Calculated properties

According to DFT-r2SCAN, SrMgAg2Au4 (space group R-3m, no. 166) has a states at the Fermi level of 0.34 per eV per atom.
According to DFT-r2SCAN, Sc3Rh4Bi (space group R-3m) has a volume of 17.1 Å³/atom.
At the DFT-r2SCAN level, HfCoRhZn (space group F-43m) shows a log moment slope with log volume of 4.57 and a hydrostatic bulk modulus of 163 GPa.
At the DFT-r2SCAN level, Ba2LaF7 (space group P2_1/c, no. 14) shows an energy above hull of 25 meV/atom, a cohesive energy of 5.72 eV/atom and a density of 5.52 g/cm³.
According to DFT-r2SCAN, Au2Sb (space group Cmcm, no. 63) has a formation energy of 0.02 eV/atom.
According to r2SCAN+rVV10, NaTl2RhCl6 (space group Fm-3m, no. 225) has a computed least direct gap of 1.75 eV and a computed band gap with spin-orbit coupling of 1.64 eV.
At the DFT-r2SCAN level, CaMg8Ni4 (space group I4/mmm, no. 139) shows a width of hyperbolic range of 0.00 eV and a mean interband ε2 from 800 to 2500 nm of 33.
At the r2SCAN+rVV10 level, LaCuBr4 (space group C2/c, no. 15) shows a mean Bader charge (La) of 2.00 e, a mean Bader charge (Cu) of 0.53 e and a mean Bader charge (Br) of -0.63 e.
According to r2SCAN+U, Pr3MoO7 (space group P2_12_12_1, no. 19) (remark: 4f levels left out) has a computed least direct gap of 1.82 eV.
At the DFT-r2SCAN level, Ra2LaIrO6 (space group Fm-3m, no. 225) shows a colour CIELAB (L*) of 51, a colour CIELAB (a*) of -2, a colour CIELAB (b*) of -6 and a colour CIELAB (C*) of 7.
According to r2SCAN+rVV10, C10H17Br2N3 (space group P2_1, no. 4) has a bulk over shear modulus of 2.02, a longitudinal sound speed of 3.44 km/s, a transverse sound speed of 1.88 km/s, a mean sound speed of 2.09 km/s, a Debye temperature of 290 K and a minimum lattice thermal conductivity of 0.87 W/(m K).
At the DFT-r2SCAN level, Li3LuS3 (space group R-3) shows a hole mass (in the ab plane) of 2.0 m_e and a hole mass (along c) of 0.36 m_e.